DFT results

Calculations on the surface reaction CH3C(CH2)CH3_ads → CH3C(CH)CH3_ads + H_ads on single-crystal Ru(10-11) with harmonic transition-state theory on rev-vdW-DF2 (remark: this method missed its lab check on barriers) yield a lg(k_fwd/s⁻¹) at 200 °C of 11.0, a lg(k_fwd/s⁻¹) at 300 °C of 11.4, a lg(k_fwd/s⁻¹) at 400 °C of 11.7, a common logarithm of the rate constant of the back reaction in s⁻¹ per site, at 300 °C and unit coverages of 6.8 and a log10 of the reactive sticking probability at 300 °C of 0.0.
Calculations on the surface reaction OSiO_ads → SiO_ads + O_ads on single-crystal Mo(110) with harmonic transition-state theory on optB88-vdW//rev-vdW-DF2 (remark: the same calculation in rev-vdW-DF2 missed its lab check on barriers) yield a lg(k_fwd/s⁻¹) at 200 °C of 10.7, a lg(k_fwd/s⁻¹) at 300 °C of 11.1, a lg(k_fwd/s⁻¹) at 400 °C of 11.3 and a common logarithm of the rate constant of the back reaction in s⁻¹ per site, at 300 °C and unit coverages of 6.5.